r2SCAN+rVV10 predicts that bis(cyclopentadienyl)ruthenium adsorbed on (-111) facet of monoclinic HfO2 bearing 2.3 terminal and 6.9 bridging chlorine atoms per square nanometer (1.31 nm² cell) (remark: includes the strain of a crowded layer) has a closest approach of the molecule's C to any surface Cl atom of 3.33 angstrom and a Bader charge of the adsorbate of 0.02 e.